DFT results

formula  symmetry  case  functional  electron work function [eV]  expt.
orthorhombic YCu4Al intermetallic  Cmmm, No. 65  (131)-oriented surface  r2SCAN  3.99  -
orthorhombic Mn5Ga intermetallic  Cmmm, No. 65  (111)-oriented surface  r2SCAN  3.81  -
tetragonal NiGa2 intermetallic  I4/mmm, No. 139  (100)-oriented surface, treated as non-magnetic  r2SCAN+rVV10  4.72  -
ThNi5  P6/mmm  (11-21) surface  r2SCAN  4.01  -
HfMoSi  Pnma  (112) surface  r2SCAN  4.26  -
rhombohedral Zr2FeCo3 intermetallic  R-3m, No. 166  (12-32)-oriented surface  r2SCAN  3.81  -
CsN2  Immm  (110) surface  r2SCAN  1.11  -
Fe5Ni7  C2/m  (312) surface  r2SCAN  4.96  -
Zr2NiP  P21/m  (10-1) surface, no spin  r2SCAN  3.05  -
YWC2  Pnma  (101) surface  r2SCAN  2.70  -
tetragonal Ti2Cu3 intermetallic  I4/mmm, No. 139  (110)-oriented surface  r2SCAN  4.37  -
tetragonal scandium copper silicide Sc2CuSi2  P4/mbm, No. 127  (211)-oriented surface  r2SCAN  3.90  -
monoclinic barium palladium phosphide BaPd3P2  C2/m, No. 12  (20-1)-oriented surface  r2SCAN  4.30  -
orthorhombic TiCu3 intermetallic  Pmmn, No. 59  (100)-oriented surface  r2SCAN  4.64  -
tetragonal gadolinium nickel phosphide GdNi2P2  I4/mmm, No. 139  (102)-oriented surface  r2SCAN  4.18  -
tetragonal scandium titanium nitride Sc4TiN5  I4/mmm, No. 139  (110)-oriented surface  r2SCAN  2.61  -
Dy4NiHg  F-43m  (110) surface, no spin  r2SCAN  3.37  -
Fe3NiN  Pm-3m  (100) surface  r2SCAN  4.26  -
ZrWTc2  Fm-3m  (331) surface  r2SCAN  3.99  -
tetragonal diplatinum silicide (Pt2Si)  I4/mmm, No. 139  (112)-oriented surface  r2SCAN  5.25  Pt2Si (I4/mmm): work function = 5.6 eV (approximate mid-value of reported values)
tetragonal LaPd2Al2 intermetallic  P4/nmm, No. 129  (112)-oriented surface  r2SCAN  3.66  -
CaCu2Zn9  I41/amd  (210) surface  r2SCAN  4.03  -
Gd2CoAl4Sn2  I4/mmm  (001) surface  r2SCAN  3.18  -
C15 TaV2  Fd-3m, No. 227  (211)-oriented surface  r2SCAN  4.03  -
monoclinic hafnium zirconium selenide HfZr3Se6  C2/m, No. 12  (131)-oriented surface  r2SCAN  3.85  -
alpha-manganese arsenide  -  (10-10)-oriented surface  r2SCAN  4.86  -
orthorhombic tantalum manganese boride TaMn2B4  Immm, No. 71  (001)-oriented surface  r2SCAN  3.40  -
La3SnSi  Cmmm  (010) surface  r2SCAN  2.75  -
tetragonal strontium copper arsenide Sr2Cu6As5  I4/mmm, No. 139  (107)-oriented surface  r2SCAN  4.04  -
orthorhombic tungsten manganese boride WMn2B4  Immm, No. 71  (114)-oriented surface  r2SCAN  4.40  -
trigonal Ti3NbAl2 intermetallic  P-3m1, No. 164  (0001)-oriented surface  r2SCAN  3.45  -
CaPtSi3  I4mm  (110) surface  r2SCAN  4.18  -